DFT results

* FeTlS<sub>2</sub> in C2/m, no. 12, neutral Tl interstitial (Tl<sub>i</sub>), 32-atom cell: PBEsol (remark: doubtful) net μ<sub>spin</sub> per cell 0.000 μ_B, largest local magnetic moment (spin contribution) 0.520 μ_B
* Cr<sub>2</sub>VScO<sub>6</sub> in R3, no. 146, neutral H in an interstitial position (H<sub>i</sub>), 40-atom cell: r2SCAN net μ<sub>spin</sub> per cell 15 μ_B, largest local magnetic moment (spin contribution) 2.518 μ_B
* LaTaO4 in Cmc21, Pt substituting for Ta, 1 in 4: PBEsol net μ<sub>spin</sub> per cell 1 μ_B, largest local magnetic moment (spin contribution) 0.304 μ_B
* barium titanium nitride BaTiN2 in P4/nmm, #129, titanium-site aluminum (Al(Ti)), site fraction 1/8: r2SCAN (remark: doubtful) net μ<sub>spin</sub> per cell 0.333 μ_B, largest local magnetic moment (spin contribution) 0.144 μ_B
* ordered In<sub>0.5</sub>Ga<sub>0.5</sub>F<sub>3</sub> in R-3, no. 148, Si dopant on an In site (Si<sub>In</sub>), 1 in 4: HSE06 (remark: doubtful) net μ<sub>spin</sub> per cell 0.000 μ_B, largest local magnetic moment (spin contribution) 0.000 μ_B
* Li<sub>3</sub>H<sub>3</sub>N<sub>2</sub> in Pm, no. 6, neutral H vacancy defect (v<sub>H</sub>) (site 1 of 2), 32-atom cell: PBEsol+SOC net μ<sub>spin</sub> per cell 1 μ_B, largest local magnetic moment (spin contribution) 0.487 μ_B, largest orbital moment magnitude on any atom 0.005 μ_B
* CoI<sub>3</sub> in C2/m, no. 12, neutral I vacancy defect (v<sub>I</sub>) (site 1 of 2), 32-atom cell: rVV10 (remark: doubtful: the moment doesn't fit the electron count, so bands are partly filled on this k-mesh) net μ<sub>spin</sub> per cell 2.155 μ_B, largest local magnetic moment (spin contribution) 0.991 μ_B
* Ta2VO6 in P42/mnm, W substituting for Ta, 1 in 8: r2SCAN+rVV10 (remark: not the ground state) net μ<sub>spin</sub> per cell 13 μ_B, largest local magnetic moment (spin contribution) 2.163 μ_B
* KAsSe<sub>2</sub> in Cc, no. 9, I dopant on a Se site (I<sub>Se</sub>) (site 2 of 4), 1 in 16: AM05 net μ<sub>spin</sub> per cell 1 μ_B, largest local magnetic moment (spin contribution) 0.362 μ_B
* HgNiF<sub>6</sub> in R-3, no. 148, Ir dopant on a Ni site (Ir<sub>Ni</sub>), 1 in 4: PBEsol net μ<sub>spin</sub> per cell 1 μ_B, largest local magnetic moment (spin contribution) 0.634 μ_B
* YFrO<sub>2</sub> in P6<sub>3</sub>/mmc, no. 194, neutral O interstitial (O<sub>i</sub>), 32-atom cell: rVV10 net μ<sub>spin</sub> per cell 1.995 μ_B, largest local magnetic moment (spin contribution) 0.788 μ_B
* ordered In<sub>0.75</sub>Al<sub>0.25</sub>N in Pc, no. 7, C dopant on a N site (C<sub>N</sub>) (site 4 of 4), 1 in 16: r2SCAN+D4 net μ<sub>spin</sub> per cell 1 μ_B, largest local magnetic moment (spin contribution) 0.399 μ_B
* Zn<sub>2</sub>CuSr<sub>2</sub>Sb<sub>3</sub> in P6<sub>3</sub>/mmc, no. 194, neutral antisite Zn on the Cu sublattice (Zn<sub>Cu</sub>), 48-atom cell: HSE06 (remark: doubtful) net μ<sub>spin</sub> per cell 0.000 μ_B, largest local magnetic moment (spin contribution) 0.000 μ_B
* Al<sub>4</sub>Ga<sub>2</sub>P<sub>3</sub>As<sub>3</sub> in Pm, no. 6, Sn dopant on an As site (Sn<sub>As</sub>) (site 3 of 3), 1 in 6: LDA (remark: doubtful) net μ<sub>spin</sub> per cell 0.373 μ_B, largest local magnetic moment (spin contribution) 0.059 μ_B
* ordered CdS<sub>0.875</sub>Se<sub>0.125</sub> in Pmm2, no. 25, Cu dopant on a Cd site (Cu<sub>Cd</sub>) (site 2 of 6), 1 in 16: HSE12 net μ<sub>spin</sub> per cell 1 μ_B, largest local magnetic moment (spin contribution) 0.345 μ_B
* Cd2SnO4 in Pbam, Ca substituting for Sn, 1 in 4: r2SCAN+D3(BJ) net μ<sub>spin</sub> per cell 2 μ_B, largest local magnetic moment (spin contribution) 0.244 μ_B
* cinnabar-type HgSe in P3221, Mn substituting for Hg, 1 in 12: r2SCAN+rVV10 net μ<sub>spin</sub> per cell 5 μ_B, largest local magnetic moment (spin contribution) 4.439 μ_B
* CoLiCs<sub>2</sub>C<sub>6</sub>N<sub>6</sub> in Fm-3m, no. 225, neutral antisite N on the C sublattice (N<sub>C</sub>), 32-atom cell: PBEsol+SOC net μ<sub>spin</sub> per cell 1 μ_B, largest local magnetic moment (spin contribution) 0.640 μ_B, largest orbital moment magnitude on any atom 0.038 μ_B
* La<sub>2</sub>GeS<sub>5</sub> in Pbam, no. 55, neutral Ge vacancy defect (v<sub>Ge</sub>), 32-atom cell: r2SCAN net μ<sub>spin</sub> per cell 0.000 μ_B, largest local magnetic moment (spin contribution) 0.000 μ_B
* calcium hexafluoroplatinate in R-3, no. 148, Sb dopant on a Pt site (Sb<sub>Pt</sub>), 1 in 4: r2SCAN net μ<sub>spin</sub> per cell 1 μ_B, largest local magnetic moment (spin contribution) 0.240 μ_B
* silicon ditelluride in C2/c, no. 15, Nb dopant on a Si site (Nb<sub>Si</sub>), 1 in 12: LDA (remark: doubtful: the moment doesn't fit the electron count, so bands are partly filled on this k-mesh) net μ<sub>spin</sub> per cell 0.750 μ_B, largest local magnetic moment (spin contribution) 0.510 μ_B
* Na3LiI4 in Cmmm, Pb substituting for Na (site 2 of 2), 1 in 12: PBEsol net μ<sub>spin</sub> per cell 1 μ_B
* lithium iodide in Fm-3m, no. 225, Se dopant on an I site (Se<sub>I</sub>), 1 in 27: PBEsol+SOC (remark: doubtful) net μ<sub>spin</sub> per cell 0.197 μ_B, largest local magnetic moment (spin contribution) 0.056 μ_B, largest orbital moment magnitude on any atom 0.034 μ_B
* Ca<sub>3</sub>SbBr<sub>3</sub> in Pm-3m, no. 221, neutral antisite Br on the Sb sublattice (Br<sub>Sb</sub>), 28-atom cell: LDA net μ<sub>spin</sub> per cell 0.000 μ_B, largest local magnetic moment (spin contribution) 0.000 μ_B
* karrooite (magnesium dititanate) in Cmcm, no. 63, Cu dopant on a Mg site (Cu<sub>Mg</sub>), 1 in 6: r2SCAN+rVV10 net μ<sub>spin</sub> per cell 1 μ_B, largest local magnetic moment (spin contribution) 0.696 μ_B
* BiSeO in I4/mmm, no. 139, N dopant on an O site (N<sub>O</sub>), 1 in 10: HLE16 (remark: doubtful) net μ<sub>spin</sub> per cell 1.001 μ_B
* SnRhMnTi in F-43m, no. 216, Fe dopant on a Mn site (Fe<sub>Mn</sub>), 1 in 8: r2SCAN+rVV10 (remark: doubtful: the moment doesn't fit the electron count, so bands are partly filled on this k-mesh) net μ<sub>spin</sub> per cell 23.15 μ_B, largest local magnetic moment (spin contribution) 3.804 μ_B
* AlScY<sub>2</sub>O<sub>6</sub> in R-3, no. 148, Ti dopant on a Sc site (Ti<sub>Sc</sub>), 1 in 4: MGGAC net μ<sub>spin</sub> per cell 1.009 μ_B, largest local magnetic moment (spin contribution) 0.832 μ_B
* Zn<sub>2</sub>ScSbO<sub>6</sub> in R3, no. 146, neutral Sb vacancy defect (v<sub>Sb</sub>), 40-atom cell: r2SCAN net μ<sub>spin</sub> per cell 5 μ_B, largest local magnetic moment (spin contribution) 0.756 μ_B
* SrV3O7 in Pmmn, In substituting for V (10-fold site), 1 in 12: r2SCAN net μ<sub>spin</sub> per cell 10 μ_B, largest local magnetic moment (spin contribution) 0.776 μ_B
* PbPoMnO<sub>6</sub> in P312, no. 149, neutral Pb interstitial (Pb<sub>i</sub>), 27-atom cell: mBJ net μ<sub>spin</sub> per cell 7 μ_B, largest local magnetic moment (spin contribution) 2.503 μ_B
* Ba2In2O5 in P4/mmm, Ge substituting for In, 25% Ge: r2SCAN (remark: doubtful) net μ<sub>spin</sub> per cell 0.375 μ_B, largest local magnetic moment (spin contribution) 0.033 μ_B